{"compound": "Pb₂Si₃C₅", "space_group": "C2, monoclinic", "method": "PBEsol", "orientationally averaged effective hole mass (harmonic average) [m0]": 0.591}
{"compound": "Rb₅PBr₂", "space_group": "P4/mmm, tetragonal", "method": "PBEsol+D3(BJ)", "orientationally averaged effective hole mass (harmonic average) [m0]": 1.940}
{"compound": "TaNbO₅", "space_group": "Pmm2, orthorhombic", "system": "under uniaxial strain of +1% in the [001] direction, other dimensions fixed", "method": "PBE", "orientationally averaged effective hole mass (harmonic average) [m0]": 1.955, "elastic strain energy [meV atom⁻¹]": 1.227, "axial stress under uniaxial loading (tensile positive) [GPa]": 3.439}
{"compound": "ordered Mg₀.₅Zn₀.₅O", "space_group": "R-3m, rhombohedral", "system": "(0001) biaxial strain, ε = +1%", "method": "mBJ", "orientationally averaged effective hole mass (harmonic average) [m0]": 1.524}